Cl on S's site beside Cl on S's site in the same plane in free-standing monolayer 2H-WS2 by HSE06 (remark: a lower bound, as the guest's own compounds aren't counted; not checked against measurements) => formation energy in charge state 0, W-rich conditions, with Cl in equilibrium with Cl$_2$ gas 0.61 eV, formation energy in charge state 0, S-rich conditions, with Cl in equilibrium with Cl$_2$ gas 3.35 eV
In on N's site in free-standing monolayer h-BN by rev-vdW-DF2 (remark: a lower bound, as the guest's own compounds aren't counted; not checked against measurements) => formation enthalpy of the neutral defect in the B-rich limit, with the In chemical potential set by solid In 5.71 eV, formation enthalpy of the neutral defect in the N-rich limit, with the In chemical potential set by solid In 8.26 eV
Re on Mo's site beside an adatom of H in free-standing monolayer 2H-MoTe2 by HSE06 (remark: the same atoms are lower as another defect; a hybrid suits the metal reservoir poorly; a lower bound, as the guest's own compounds aren't counted; not checked against measurements) => formation energy in the neutral charge state (Mo-rich limit, μ_Re from hcp Re, μ_H from H$_2$ gas) 2.68 eV, formation energy in the neutral charge state (Te-rich limit, μ_Re from hcp Re, μ_H from H$_2$ gas) 1.68 eV
NH2 on Se's site in free-standing monolayer 2H-MoSe2 by HSE06 (remark: not checked against measurements) => formation energy when neutral (from N2 gas, H2 gas and solid Se) 1.34 eV
interstitial B inside the layer in free-standing monolayer 2H-MoS2 by r2SCAN+rVV10 (remark: the same atoms are lower as another defect; not checked against measurements) => formation enthalpy of the neutral defect relative to α-B 3.63 eV
Zr-substitutional Mn in freestanding ML 1T-ZrSe$_2$ by r2SCAN+rVV10 (remark: a lower bound, as the guest's own compounds aren't counted; not checked against measurements) => E^f[D^0] at the Zr-rich limit, with α-Mn as the Mn reservoir 3.11 eV, E^f[D^0] at the Se-rich limit, with α-Mn as the Mn reservoir -1.38 eV
Se-substitutional I in freestanding ML 1T-PtSe$_2$ by rev-vdW-DF2 (remark: a lower bound, as the guest's own compounds aren't counted; not checked against measurements) => formation enthalpy of the neutral defect in the Pt-rich limit, with the I chemical potential set by solid I 0.61 eV, formation enthalpy of the neutral defect in the Se-rich limit, with the I chemical potential set by solid I 1.05 eV
substitutional O$_2$ on the Se site in a freestanding 2H-WSe$_2$ monolayer by r2SCAN+rVV10 (remark: not checked against measurements) => defect formation energy in the neutral charge state, with chemical potentials set by O$_2$ gas and solid Se -2.18 eV